compound & symmetry & theory & result & measured \\
\hline
GaAg4NaO4 & C222_1 & DFT (r2SCAN) & theoretical density 6.44 g/cm3; cohesion energy 3.57 eV/atom & - \\
RhNb & Pmma & DFT (r2SCAN) & theoretical density 10.39 g/cm3; energy relative to the most stable decomposition products 6 meV atom⁻¹; cohesion energy 6.38 eV/atom; total DOS at the Fermi energy 0.83 per eV per atom & - \\
CoCu3O4 & Pmma & r2SCAN+U & theoretical density 6.37 g/cm3; energy relative to the most stable decomposition products 54 meV atom⁻¹ & - \\
Co3NaO6 & C2/m & r2SCAN+rVV10 & theoretical density 4.47 g/cm3; cohesion energy 4.70 eV/atom; total DOS at the Fermi energy 0.07 per eV per atom & - \\
MnBe2O3 & Cc & DFT (r2SCAN) & theoretical density 3.94 g/cm3; energy relative to the most stable decomposition products 100 meV atom⁻¹ & - \\
ScMn2LiSe4 & P2_1/c & r2SCAN+rVV10 & theoretical density 4.98 g/cm3; energy relative to the most stable decomposition products 35 meV atom⁻¹; cohesion energy 4.29 eV/atom & - \\
CaO & I-43m & DFT (r2SCAN) & theoretical density 2.08 g/cm3; energy relative to the most stable decomposition products 338 meV atom⁻¹ & CaO (Fm-3m): density = 3.32 g/cm³ (theoretical density) \\
ThV2O7 & P63/mmc & DFT (r2SCAN) & theoretical density 3.22 g/cm3; energy relative to the most stable decomposition products 20 meV atom⁻¹; cohesion energy 6.53 eV/atom & ThV2O7 (β, Pnnm): density = 5.15 g/cm³ \\
RhCoFeMn & F-43m & DFT (r2SCAN) & theoretical density 8.88 g/cm3; energy relative to the most stable decomposition products 63 meV atom⁻¹; cohesion energy 4.77 eV/atom; total DOS at the Fermi energy 0.25 per eV per atom & - \\
TaAgS2 & P6_3mc & r2SCAN+rVV10 & theoretical density 8.21 g/cm3; energy relative to the most stable decomposition products 42 meV atom⁻¹; cohesion energy 5.29 eV/atom; total DOS at the Fermi energy 0.07 per eV per atom & - \\
Pb5Cs4 & I4 & DFT (r2SCAN) & theoretical density 5.55 g/cm3; energy relative to the most stable decomposition products 49 meV atom⁻¹; cohesion energy 2.20 eV/atom & - \\
(C4H8O2)(Br2)2 & P-1 & r2SCAN+D4 & theoretical density 2.18 g/cm3; energy relative to the most stable decomposition products 268 meV atom⁻¹ & - \\
Ga6IrRe & Pmn2_1 & DFT (r2SCAN) & theoretical density 9.13 g/cm3; energy relative to the most stable decomposition products -38 meV atom⁻¹; cohesion energy 4.28 eV/atom & - \\
Y3CaSe3 & Pm-3m & DFT (r2SCAN) & theoretical density 4.82 g/cm3; energy relative to the most stable decomposition products 105 meV atom⁻¹; cohesion energy 4.85 eV/atom; total DOS at the Fermi energy 0.36 per eV per atom & - \\
RbCrF3 & P-62m & r2SCAN+U & theoretical density 3.60 g/cm3 & - \\
PbRbF3 & Pmmn & DFT (r2SCAN) & theoretical density 5.23 g/cm3; energy relative to the most stable decomposition products 43 meV atom⁻¹; cohesion energy 3.90 eV/atom & - \\
BeHf4N5 & R3m & DFT (r2SCAN) & theoretical density 11.82 g/cm3; cohesion energy 7.03 eV/atom; total DOS at the Fermi energy 0.134 per eV per atom & - \\
TiFeRbO4 & P321 & r2SCAN+U & theoretical density 3.26 g/cm3 & - \\
TaAgS3 & Cmcm & r2SCAN+rVV10 & theoretical density 6.97 g/cm3; energy relative to the most stable decomposition products -29 meV atom⁻¹; cohesion energy 4.96 eV/atom; total DOS at the Fermi energy 0.02 per eV per atom & TaAgS3 (phase not stated): density = 6.82 g/cm³ (orthorhombic, layered) \\
Co2YB6 & Cmmm & DFT (PBE) & theoretical density 5.60 g/cm3; energy relative to the most stable decomposition products 55 meV atom⁻¹; cohesion energy 6.20 eV/atom; total DOS at the Fermi energy 0.47 per eV per atom & - \\
FeCsF4 & P4/mmm & r2SCAN+U & theoretical density 4.33 g/cm3; energy relative to the most stable decomposition products -22 meV atom⁻¹ & - \\
NiMnP & P-62m & DFT (LDA) & theoretical density 7.54 g/cm3; total DOS at the Fermi energy 0.89 per eV per atom & - \\
CaUF6 & Pmma & DFT (r2SCAN) & theoretical density 6.57 g/cm3; cohesion energy 5.70 eV/atom & - \\
NaKSi2O5 & P2_1 & DFT (r2SCAN) & theoretical density 2.50 g/cm3; cohesion energy 5.54 eV/atom & - \\